Crystal, System, Functional, Remark, Energy change per molecule on reaction of the gas with the uncoated surface (negative if energy is released) [eV], Monolayer formation energy per unit area from the uncoated surface and the gas (negative if favourable) [eV/nm²], Substrate work function before coating [eV]
bare Cu(111) surface, "ordered monolayer of the carboxylic acid C5H10O2 (R-COOH → RCOO* + ½ H2, R = butyl), surface density 3.64 molecules per nm², 1 in each cell", rev-vdW-DF2, not checked against measurements, -0.88, -3.2, 5.07